| Crystal | Space group | Case | Method | Result |
|---|---|---|---|---|
| Hf5FeRh4 | P4/mmm | - | DFT (r2SCAN) | G-modulus 46.4 GPa; E 128 GPa; Poisson ratio 0.38; calculated density 13.3 g/cm³; inverse volume compressibility 176 GPa; A^U 1.0 |
| Sr<sub>2</sub>Ag<sub>2</sub>Au | C2/m, #12 | - | DFT (r2SCAN) | calculated E<sub>g</sub> 0.00 eV |
| V<sub>12</sub>P<sub>7</sub> | P-6, #174 | - | DFT (r2SCAN) | C<sub>abs</sub>/V of a small sphere in water (400–700 nm) 14 μm²/μm³; C<sub>abs</sub>/V of a small sphere in water (700–1350 nm) 3.6 μm²/μm³ |
| CrNiRh<sub>2</sub> | P4/mmm, #123 | - | DFT (r2SCAN) | Ni NQCC (absolute value) 7.42 MHz; highest Ni NQR frequency 3.71 MHz; V<sub>zz</sub>(Rh) -2.83 ×10²¹ V/m²; quadrupole asymmetry parameter for rhodium 0.98 |
| EuAu<sub>3</sub>In<sub>3</sub> | Pmmn, #59 | - | DFT (r2SCAN) | mean atomic volume 23.1 A^3/atom |
| Na<sub>4</sub>InSbO<sub>6</sub> | C2, #5 | - | DFT (r2SCAN) | bulk modulus divided by modulus of rigidity 1.56; speed of sound (longitudinal) 5.84 km/s; transverse sound velocity 3.43 km/s; average sound velocity 3.81 km/s; Θ<sub>D</sub> 494 K; minimum phonon thermal conductivity 1.3 W/mK |
| CuInNpSe<sub>3</sub> | Cmcm, #63 | 237Np nuclear gamma resonance (NGR) spectrum | r2SCAN+rVV10 | isomeric shift of Np referred to NpAl<sub>2</sub> 3 mm/s |
| Mn<sub>2</sub>ScO<sub>5</sub> | Pbam, #55 | - | r2SCAN+U | magnetization M 0.00 μB/atom |
| GaBi | C2/m, #12 | - | r2SCAN+rVV10 | elastic modulus c<sub>44</sub> 2.8 GPa; elastic modulus c<sub>55</sub> 4.9 GPa; elastic modulus c<sub>66</sub> 9.3 GPa; elastic modulus c<sub>15</sub> 7.6 GPa; elastic modulus c<sub>25</sub> -0.8 GPa; elastic modulus c<sub>35</sub> -6.9 GPa |
| Tl<sub>2</sub>Ag<sub>2</sub>HfSe<sub>4</sub> | C2/m, #12 | - | r2SCAN+rVV10 | average atomic basin volume of thallium from Bader analysis 29.1 Å^3; average atomic basin volume of silver from Bader analysis 18.3 Å^3; average atomic basin volume of hafnium from Bader analysis 13.7 Å^3; average atomic basin volume of selenium from Bader analysis 28.5 Å^3 |
| double perovskite Ba<sub>2</sub>DyTaO<sub>6</sub> | Fm-3m, #225 | - | DFT (r2SCAN) | electron density-of-states effective mass 2.4 m₀; effective DOS N<sub>c</sub> (T = 300 K) 9.3e+19 cm^-3; ΔE to next CB 0.00 eV; hole eff. mass 2.3 m₀; valence band DOS mass 7.3 m₀; effective density of states at the valence band edge at 300 K 5e+20 cm^-3 |
| V3W5 | Im-3m | - | DFT (r2SCAN) | mean atomic volume 14.8 A^3/atom |
| Rb<sub>2</sub>KBP<sub>2</sub> | C2/c, #15 | - | r2SCAN+rVV10 | V<sub>zz</sub>(Rb) 3.50 ×10²¹ V/m²; quadrupole asymmetry parameter for rubidium 0.52; Rb NQCC (absolute value) 11.3 MHz; highest Rb NQR frequency 5.90 MHz; V<sub>zz</sub>(K) -1.24 ×10²¹ V/m²; quadrupole asymmetry parameter for potassium 0.83 |
| BaPbGa<sub>4</sub>O<sub>8</sub> | Imm2, #44 | - | r2SCAN + spin-orbit coupling | SOC-induced valence-band spin splitting 3 meV; spin splitting of the conduction band 63 meV |
| Y<sub>2</sub>TaPt<sub>3</sub>Si<sub>4</sub> | P-4m2, #115 | - | DFT (r2SCAN) | imaginary part of the interband dielectric function at 3 eV 12; imaginary part of the interband dielectric function at 5 eV 9.6 |
| Ba<sub>2</sub>CuGe<sub>2</sub>O<sub>7</sub> | P-42<sub>1</sub>m, #113 | - | hybrid DFT (HSE06) | highest Cu on-site moment magnitude within atom-centered spheres 0.76 μ_B |